First-principles data

compound & symmetry & case & method & remark & result \\
\hline
4H-SiC & P63mc & interstitial Fe, 4H polytype, neutral, 2 unpaired electrons, averaged over directions & HSE06 (partly with r²SCAN force constants) + T-matrix and Boltzmann transport & the same calculation in r2SCAN missed its lab check; leaves out scattering by the defect's spin or reorientation; from a small supercell, whose images affect the defect strongly & κ$_{lat}$(300 K) at a defect concentration of 1×10¹⁷ cm⁻³ 468 W/m-K; κ$_L$ at room temperature with 1 × 10¹⁸ defects/cm³ 442 W/m-K; lattice thermal conductivity at room temperature for a defect concentration of 1 × 10¹⁹ cm⁻³ 326 W/m-K; lattice thermal conductivity at room temperature for a defect concentration of 1 × 10²⁰ cm⁻³ 151 W/m-K \\
Ir(CH$_2$CHCH$_2$)(CO)$_3$(ads) → Ir(CH$_2$CHCH$_2$)(CO)$_2$(ads) + CO(ads) on IrSi(011) with Si termination, axes b < a < c & - & - & rev-vdW-DF2 & this method missed its lab check & E$_a$ from the adsorbed reactant 0.22 eV; energy of the activated complex relative to the reactant in the gas phase -2.72 eV \\
gaseous GeH2Ph & - & name: dihydrido(phenyl)germanium & ωB97M-V//ωB97X-D3(BJ) & - & weight of Ge-centered 4p orbitals in the relaxed anion's excess-electron orbital 62 %; weight of Ge-centered 4s orbitals in the relaxed anion's excess-electron orbital 17 %; weight of C-centered 2p orbitals in the relaxed anion's excess-electron orbital 11 %; weight of H-centered 1s orbitals in the relaxed anion's excess-electron orbital 8 %; root-mean-square radius of the excess electron's orbital at the optimized anion geometry 2.0 angstrom \\
w-Al$_{0.75}$Sc$_{0.25}$N with 12.5% Ge and 4.17% compensating vacancies on the cation sublattice & - & stress-free, one quasi-random Al28Sc12Ge6N48 cell & GGA-PBEsol & the same calculation in r2SCAN+rVV10 missed its lab check & k_t² 15.5 % \\
Ta & Im-3m & free-standing 1.24 nm diameter [111] nanowire, 19 atoms per repeat & PBEsol on rescaled r²SCAN geometries & not checked against measurements & energy per atom relative to the bulk crystal at 0 K 0.995 eV/atom; energy relative to bulk, normalised to the nominal surface area (T = 0 K) 2.77 J/m^2 \\
amorphous InZnO_x (In/Zn = 1/1) & - & O atom (bonded to 2 In and 2 Zn; 3.19 Å from the defect) at an O vacancy (charge 0; the missing O was bonded to 2 In and 3 Zn; nearest metals Zn at 1.7 Å, In at 2.0 Å, Zn at 2.2 Å, Zn at 2.6 Å and In at 2.6 Å) & LAK on r²SCAN geometries & such values missed their lab check; a learned potential made the glass & oxygen-17 quadrupolar coupling C_Q -2.15 MHz \\
gaseous BiF3 & - & name: bismuth trifluoride & binary-encounter-Bethe (BEB) theory on Hartree-Fock orbitals with an ωB97M-V threshold & not checked against measurements & total electron impact ionisation cross-section at 200 eV 5.57 Å²; total electron impact ionisation cross-section at 500 eV 3.63 Å²; total electron impact ionisation cross-section at 1000 eV 2.30 Å² \\
an O vacancy near the interface of amorphous Al2O3 on amorphous SiO2 & - & 1.2 Å into the amorphous Al2O3 from interface 1, total charge +2, reaction: H in the O vacancy + H on a nearby anion → the vacancy + H2 & r²SCAN & one path at one site in one model; an end point may not be fully relaxed; more than one step, with one saddle converged; the reactants have a lower arrangement; only H's modes are counted, with one too many at the saddle; not checked against measurements & ZPE correction to the forward barrier (H) -0.071 eV; ΔE$_{ZPE}$‡ (forward, D) -0.050 eV; ΔE$_{ZPE}$,rev (H) -0.008 eV; zero-point energy correction to the reverse barrier for deuterium -0.006 eV; reaction-energy shift from zero-point motion for ¹H -0.063 eV; ZPE correction to the reaction energy (D) -0.044 eV \\
amorphous-phase ZrSiO$_4$ & - & reaction Zr-O + H2O → Zr-OH + H-O of one molecule with one Zr-O bond, at one 2.02 Å bond picked for a low product, with the attacked Zr bonded to 6 O, and the leaving O to 3 Zr at angles of 92° and 159° to the bond, with the molecule beside it, before it reacts & r²SCAN+rVV10 & a learned potential made the glass; other bonds change too & QTAIM charge of the attacked Zr center 2.73 e; leaving O Bader charge -1.27 e; net atomic charge of the molecule's O from Bader analysis -1.34 e; Bader charge of the transferred hydrogen 0.67 e \\
2H-AlN & - & phosphorus substitutional on aluminum, charge +2 & r²SCAN & - & mean Bader charge on 4 N atoms at 1.7 Å from the defect centre -2.27 e; mean Bader charge on 12 Al atoms at 3.1 Å from the defect centre 2.40 e; Bader charge on a single N atom at 3.1 Å from the defect centre -2.39 e \\
c-In$_2$O$_3$ & - & selenium substitutional on oxygen, charge +2, atom: Se with 1 O at 1.84 Å and 3 In at 2.45 to 2.69 Å, part of the defect & HSE06 ΔSCF on r²SCAN geometries & such values missed their lab check, which had only other elements & Se 3d core-level binding energy shift relative to substitutional Se on the O site in charge state 0 2.66 eV \\
Cu(111) + 9.1 Br/nm² (adsorbed on the bare surface) & - & reaction 1/2 Br2(g) → Br(surface), 0.66 nm² cell & rev-vdW-DF2//r²SCAN+rVV10 & r2SCAN+rVV10 missed its lab check; a rebuilt layer, which a real surface needn't reach & average reaction energy from zero to this coverage -1.31 eV; mean energy change of the reaction on going from 6.1 nm⁻² to this coverage -0.21 eV \\
H-covered AlN(0001)-2×2 with N adatoms & - & neutral Y atom on Al's site, 1.00 nm² cell & rev-vdW-DF2//r²SCAN+rVV10 & r2SCAN+rVV10 missed its lab check & segregation energy from the fifth atomic layer to the top atomic layer (a covered site) (negative if favourable) -0.10 eV; segregation energy from the fifth atomic layer to the top atomic layer (a site that bears an adatom) (negative if favourable) -2.09 eV; segregation energy from the fifth atomic layer to the third atomic layer (negative if favourable) -1.76 eV \\
θ-Al$_2$O$_3$ & C2/m, No. 12 & hydrogen interstitial defect complexed with a missing oxygen atom, charge -1, at a 3-fold site of O, Cs symmetry, local vibrational mode: the 2nd highest of 3 & RPBE at r²SCAN's lattice & - & harmonic frequency 1681 cm^-1 \\
single Cl-for-Al substitution in the surface plane of IrAl(110) with mixed Al/Ir termination & - & off-site relaxation of Cl & BEEF-vdW on rescaled rev-vdW-DF2 geometries & the same calculation in rev-vdW-DF2 missed its lab check on pure metals & E$_{sub}$ (Cl from HCl(g) − ½H$_2$(g), Al to Al(s)) 1.93 eV; ΔE$_{seg}$ (this site minus the equivalent site at 4.4 Å depth) -5.34 eV \\
Ge dangling bond (backed by two Si and one Ge) with added F near the interface of SiO2 on relaxed Si0.25Ge0.75(001) & - & 1.4 Å into the Si0.25Ge0.75 from interface 1 & r²SCAN & one site in one model; shallow levels aren't counted; a lower structure may be missing & sole stable charge state within the Si$_{0.25}$Ge$_{0.75}$ band gap 0.00 e \\
a-In–Ga–Zn–O with cation ratio In:Ga:Zn = 4:2:3 & - & Zn atom (neighbours O at 1.87, 1.89 and 2.09 Å; nearest metal Ga at 2.97 Å; 2.06 Å from the defect) at an O vacancy (charge +1; the missing O was bonded to 1 In, 1 Ga and 2 Zn; nearest metals Ga at 1.7 Å, Zn at 2.1 Å, Zn at 2.2 Å, In at 2.4 Å and Zn at 3.5 Å) & LAK on r²SCAN geometries & a learned potential made the glass; this form is never the stable one in HSE06 & s-orbital spin population in the atom's PAW sphere 0.002 electrons; p component of the local spin magnetization in the PAW sphere 0.015 electrons; n$_d$↑ − n$_d$↓ in the atom's PAW sphere 0.021 electrons \\
zinc-blende AlSb & - & indium substitutional on aluminum, neutral & PBEsol (partly with r²SCAN force constants) + T-matrix and Boltzmann transport & the same calculation in r2SCAN missed its lab check & critical defect density n$_c$ for a 10% loss of lattice thermal conductivity (LTC) at room temperature 8e+18 per cm³; critical defect density n$_c$ for a 50% loss of lattice thermal conductivity (LTC) at room temperature 1.7e+20 per cm³ \\
the reaction CH2OH* → CHOH* + H* on Ru(10-15) & - & - & harmonic transition-state theory on r²SCAN+rVV10//rev-vdW-DF2 & the same calculation in rev-vdW-DF2 missed its lab check on barriers & log10(k$_1$/s⁻¹), forward step, T = 200 °C 9.3; log10(k$_1$/s⁻¹), forward step, T = 300 °C 10.1; log10(k$_1$/s⁻¹), forward step, T = 400 °C 10.6; lg(k$_{rev}$/s⁻¹) at 300 °C, site-normalised, unit coverages 7.0 \\
H-terminated Si(001)-(2×1) under −3.0% biaxial strain & - & reaction H* + H* → H2(g) (recombinative desorption) at neighbouring atoms of two dimers in one row (Si-H and Si-H), 2.22 nm² cell & transition-state theory on r²SCAN+rVV10 & this method missed its lab check on barriers & common logarithm of the reaction rate constant over the barrier (s⁻¹) at T = 400 °C -3.0; common logarithm of the reaction rate constant over the barrier (s⁻¹) at T = 600 °C 1.0; common logarithm of the reaction rate constant over the barrier (s⁻¹) at T = 800 °C 3.6; common logarithm of the reaction rate constant over the barrier (s⁻¹) at T = 1000 °C 5.3 \\
CaTiO$_3$ in the perovskite structure with 1 vacant Ti site and 2 vacant O sites for every 8 formula units & - & lowest arrangement found, stress-free, space group P1 & GGA-PBEsol & not checked against measurements & lowest optical phonon frequency ω(Γ) for the 37-atom cell with no LO-TO correction 69 cm^-1; maximum zone-center optical frequency ω$_{max}$ for the 37-atom cell excluding LO-TO splitting 854 cm^-1 \\
gas-phase reaction MoOCl4 → MoCl4 + O & - & - & ωB97M-V//PBE0-D3(BJ) & not checked against measurements; unsure, as CCSD(T) disagrees & ΔH$_{rxn}$ at 298 K 424.9 kJ mol⁻¹ \\
gaseous ZrCl2(NMe2)⁺ & - & singlet, cation of: dichloro(dimethylamido)zirconium & ωB97X-D3(BJ) & - & Zr–Cl distance (center to ligand) 2.289 angstrom; d(Zr–N) 1.929 angstrom; Cl-Zr-Cl bond angle 118 °; angle Cl-Zr-N 112 ° \\
reaction AlF$_3$(g) + e⁻ → AlF$_2$⁻(g) + F(g) & - & - & r²SCAN-D4//ωB97X-D3(BJ) & not checked against measurements & E$_{th}$ (thermochemical, 0 K) 4.71 eV \\
a-In-Ga-Zn-O (In:Ga:Zn = 2:3:1) containing an H_i defect & - & 174-atom sample no. 5, Fermi level at the conduction band minimum, against ½H2 & HISS & a learned potential made the glass; the activation energy is too high, to judge by measurements; the highest saddle's energy is only estimated & E$_f$ + E$_m$ (lowest formation energy, long-range migration barrier), q = +1 0.84 eV \\
Σ21 (541)[-111] symmetric tilt grain boundary in CsCl-type RhAl & - & - & r²SCAN & not checked against measurements & ideal work of separation 2.87 J/m^2 \\
clean Si(001)-(2×1) with one Sb atom in the nearest equivalent top-layer site not bonded to the reaction site & - & reaction BH3(g) → BH2* + H* (dissociative adsorption) at the two atoms of one dimer (bare Si and bare Si), 2.36 nm² cell & rev-vdW-DF2//r²SCAN+rVV10 & r2SCAN+rVV10 missed its lab check on barriers & activation energy from the adsorbed state 0.06 eV; transition state energy with respect to the isolated reactants -1.92 eV; reverse activation barrier E$_a$(rev) 0.05 eV \\
Al2O3 on cation-terminated In0.5Ga0.5As(001) & - & O atom (bonded to 2 Al at 1.78 to 1.90 Å and 1 In at 2.05 Å; 4.7 Å from the defect's centre; 1.4 Å into the amorphous Al2O3 from the interface) at an O vacancy (charge 0; 4.5 Å into the amorphous Al2O3 from the interface) in a stack & r²SCAN ΔSCF on HSE06 geometries & atoms' shifts narrowly missed their lab check; one small model of the interface; the alloy is an ordered stand-in & O 1s core-level shift with respect to the mean binding energy in the interior of a-Al$_2$O$_3$ without the defect -0.62 eV \\
Mo & Im$\bar{3}$m, No. 229 & impurity-diffusion jump of one iridium atom into a neighboring molybdenum vacancy, 2.73 Å jump with fractional vector 0.5, 0.5, 0.5 & RPBE & not checked against measurements & saddle-point energy relative to the initial state 0.96 eV \\
fluorinated silicate glass (SiOF) containing 7 at.% F (Si$_{36}$F$_8$O$_{68}$ cell) & - & reaction Si-F + HCl → Si-Cl + HF of one molecule with one Si-F bond, at one 1.58 Å bond picked for a low product, with the attacked Si bonded to 1 F and 3 O, and the leaving F to 1 Si & r²SCAN+rVV10 & this method missed its lab check on reaction energies; the glass is a bond-switching model & reaction energy (relative to the gas-phase molecule and pristine glass, by-product in the gas phase, negative if exothermic) 0.46 eV \\
HfSiSe & P4/nmm, No. 129 & r2SCAN structure & HSE06 + Boltzmann transport with a constant mean free path & not checked against measurements & Δρ$_⊥$/ρ$_0$ (orbital, averaged over three axes, Bλ = 100 T·nm) 5.3 %; Δρ$_⊥$/ρ$_0$ (orbital, averaged over three axes, Bλ = 1000 T·nm) 160 %; ordinary (orbital) longitudinal magnetoresistance averaged over three axes at a field–mean-free-path product of 100 T nm 3.4 %; ordinary (orbital) longitudinal magnetoresistance averaged over three axes at a field–mean-free-path product of 1000 T nm 41 % \\
reaction Si3H8* + I* → SiH3SiH2SiH2* + HI* on Si-terminated ZrSi2(021) (axes c < a < b) & - & - & harmonic transition-state theory on rev-vdW-DF2 & this method missed its lab check on barriers; the barrier may be too low, as DFT didn't follow the whole path & lg(k$_{rev}$/s⁻¹) at 300 °C, site-normalised, unit coverages 5.2 \\